Calculated properties

compound; case; functional; remark; adsorption energy (negative if bound) [eV]
MeSH adsorbed on α-cristobalite SiO2(101) with 2.4 OSiMe3 and 2.4 OH per nm²; intact molecule, surface coverage 0.61 nm^-2; rev-vdW-DF2//r2SCAN+rVV10; "not checked against measurements; distant slab atoms move, so it may depend on the cell's size; one of several forms of this termination"; -0.46